| Crystal | System | Functional | Remark | log10(net TOF / s⁻¹) at 150 °C, without competing reactions | log10(net TOF / s⁻¹) at 250 °C, without competing reactions | log10(net TOF / s⁻¹) at 350 °C, without competing reactions |
|---|---|---|---|---|---|---|
| amorphous SiO2 with 4.1 OH per nm² | reaction [C2F3O2]* + HfCl4 → Cl* + [C2F3O2]HfCl3 at a full inhibitor layer of CF3COOH (bound by CF3COOH + OH* → C2O2F3* + H2O; 3.4 per nm²), less one molecule per cell,, 1.45 nm² cell, gas at 10 Pa | transition-state theory on r2SCAN+rVV10 | not checked against measurements; one patch of a glass that a learned potential made; the slab has a lower form; with estimated vibrations | -5.8 | -4.8 | -4.2 |